Simulation summary

When MnFe3Ga [P21/m] is calculated with r²SCAN, the shear modulus is 57 GPa and the elastic modulus is 149 GPa.
We ran r²SCAN on B2 NiMn [Pm-3m] and found that its mass per unit volume is 7.57 g/cm³, its decomposition energy ΔEd (compound minus competing phases) is -65 meV per atom, its E_coh per atom is 4.23 eV per atom and its DOS at the Fermi level is 0.51 per eV per atom.
When CdCu2GeTe2S2 [C2] is calculated with a calculation of effective masses (r2SCAN on HSE06's structure, without spin-orbit coupling), the splitting between the spin-up and spin-down valence band maxima is 0.00 eV.
We ran r2SCAN+DMFT at 600 K with a fixed double counting, paramagnetic on Cu3NiLa2 [Imm2] (double counting: fixed, bands: r2scan, kelvin: 600) and found that its DMFT gap in the paramagnetic phase is 0.0 eV, its DMFT mass enhancement is 1.05, its largest PM-state long-lived site magnetic moment along one axis calculated with DMFT is 0.05 μB and its largest DMFT instantaneous local moment m_inst along the spin quantisation axis is 0.95 μB.